r2SCAN meta-GGA run on wurtzite AlN alloyed with La at 8.33% of the cation sites, (0001) film, equibiaxial strain +2%, one SQS realization, cell contents Al44La4N48 (remark: the same calculation in r2SCAN+rVV10 missed its lab check) finished: piezoelectric coupling coefficient kt^2 = 10.2 %
DFT-LDA run on wurtzite GaN with La on 33.3% of the cation sites, (0001) film at -3% biaxial strain, one quasi-random Ga32La16N48 cell (remark: not checked against measurements; functionals disagree widely) finished: piezoelectric coupling coefficient kt^2 = 0.0 %
r2SCAN meta-GGA run on wurtzite Al0.75Sc0.25N with Ga on 8.33% of the cation sites, (0001) film at +2% biaxial strain, one quasi-random Al32Sc12Ga4N48 cell (remark: the same calculation in r2SCAN+rVV10 missed its lab check) finished: piezoelectric coupling coefficient kt^2 = 22.0 %
r2SCAN meta-GGA run on (Mg, Ti)-codoped w-AlN with Mg on 8.33% and Ti on 8.33% of cation sites, (0001) film, equibiaxial strain 0%, one SQS realization, cell contents Al40Mg4Ti4N48 (remark: the same calculation in r2SCAN+rVV10 missed its lab check) finished: piezoelectric coupling coefficient kt^2 = 9.4 %
DFT (PBEsol) run on wurtzite GaN alloyed with B at 8.33% of the cation sites, zero pressure, one Ga44B4N48 SQS (remark: not checked against measurements) finished: piezoelectric coupling coefficient kt^2 = 0.9 %
r2SCAN meta-GGA run on wurtzite AlN with La on 16.7% of the cation sites, with the dopants confined to every second basal plane, stress-free, Al40La8N48 cell (remark: the same calculation in r2SCAN+rVV10 missed its lab check) finished: piezoelectric coupling coefficient kt^2 = 3.3 %
r2SCAN+rVV10 run on wurtzite GaN alloyed with Gd at 33.3% of the cation sites, (0001) film, equibiaxial strain -1%, one SQS realization, cell contents Ga32Gd16N48 (remark: not checked against measurements) finished: piezoelectric coupling coefficient kt^2 = 5.5 %
DFT (PBEsol) run on wurtzite Al0.75Sc0.25N:Hf with 6.25% cation-site substitution and 2.08% of cation sites vacant for charge compensation, zero pressure, one Al32Sc12Hf3N48 SQS (remark: the same calculation in r2SCAN+rVV10 missed its lab check) finished: piezoelectric coupling coefficient kt^2 = 23.8 %
DFT-LDA run on wurtzite AlN with In on 33.3% of the cation sites, (0001) film at +2% biaxial strain, one quasi-random Al32In16N48 cell (remark: the same calculation in r2SCAN+rVV10 missed its lab check) finished: piezoelectric coupling coefficient kt^2 = 9.4 %
r2SCAN meta-GGA run on (Li, In)-codoped w-ZnO with Li on 16.7% and In on 16.7% of cation sites, zero pressure, one Zn32Li8In8O48 SQS (remark: not checked against measurements) finished: piezoelectric coupling coefficient kt^2 = 23.3 %
r2SCAN meta-GGA run on (Zn, Zr)-codoped w-GaN with Zn on 25% and Zr on 25% of cation sites, zero pressure, one Ga24Zn12Zr12N48 SQS (remark: not checked against measurements) finished: piezoelectric coupling coefficient kt^2 = 16.0 %
r2SCAN meta-GGA run on wurtzite Al0.75Sc0.25N alloyed with La at 16.7% of the cation sites, (0001) film, equibiaxial strain -1%, one SQS realization, cell contents Al28Sc12La8N48 (remark: the same calculation in r2SCAN+rVV10 missed its lab check) finished: piezoelectric coupling coefficient kt^2 = 8.0 %
DFT (PBEsol) run on (Ca, Ti)-codoped w-AlN with Ca on 16.7% and Ti on 16.7% of cation sites, (0001) film, equibiaxial strain -3%, one SQS realization, cell contents Al32Ca8Ti8N48 (remark: the same calculation in r2SCAN+rVV10 missed its lab check) finished: piezoelectric coupling coefficient kt^2 = 3.1 %